Formula & System & Theory & Transition-state Ir–C bond length for the bond being broken [angstrom] & Transition-state imaginary-mode wavenumber with immobile slab atoms, sign dropped [cm^-1] & Total net Bader charge of the adsorbed species in the TS geometry [e] & Change in forward activation energy on including zero-point energy [eV] \\
\hline
reaction Ir(C2H4)2(acac)* → Ir(C2H4)(acac)* + C2H4* on Ir(111) precovered with 5.6 CO per nm² & 1.61 nm² cell, acac: acetylacetonate & rev-vdW-DF2 & 2.36 & 141 & 0.31 & -0.03 \\